Calculated properties

IrMgB4 [Pbam]; r²SCAN; nearest-neighbour spacing d(B–B) 1.68 Å; first-neighbor distance r(Ir–B) 2.18 Å; first-neighbor distance r(Mg–B) 2.55 Å
Ru3CrNb4 [P4/mmm]; r²SCAN; total magnetic moment per atom 0.07 μ_B/atom
ThAuKTe3 [Cmcm]; r2SCAN+rVV10; centroid of the occupied Th 5f PDOS (E_VBM = 0) -1.31 eV; 5s orbital population per Te atom (occupied states) 1.7; centroid of the occupied Te 5s PDOS (E_VBM = 0) -10.80 eV; 5p orbital population per Te atom (occupied states) 4.6; centroid of the occupied Te 5p PDOS (E_VBM = 0) -2.26 eV
CsSb2Cl7 [P-1], 121Sb Mössbauer spectrum; r2SCAN+rVV10; ⟨δ⟩ relative to InSb -7.63 mm/s
BeRb2Cl4 [P21/m]; r2SCAN+rVV10; m*_h,b 0.73 m0; hole effective mass along [100] 31 m0
RuCoBi2O8 [Cmmm]; r2SCAN+U; hull distance 76 meV/atom; mass per unit volume 7.94 g cm⁻³; E_form (SOC) -1.050 eV per atom
PaGa2Br6 [R-3]; r2SCAN+rVV10; magnitude of the Pa spin magnetic moment with spin-orbit coupling 0.88 μ_B; total spin mag. moment incl. SO coupling 0.94 μB per formula unit
In6Se3S2 [R-3m]; r2SCAN+rVV10; first-neighbor distance r(In–S) 2.73 Å; first-neighbor distance r(In–Se) 2.73 Å